Computed values

[scalar-relativistic r2SCAN] pair of neutral O and Cl atoms in vacuum, for the lowest-energy unrestricted determinant found: expectation value of S² (0.1 Å apart) = 0.75, expectation value of S² (0.125 Å apart) = 0.75, expectation value of S² (0.15 Å apart) = 0.75, expectation value of S² (0.2 Å apart) = 0.75, expectation value of S² (0.25 Å apart) = 0.75, expectation value of S² (0.3 Å apart) = 0.75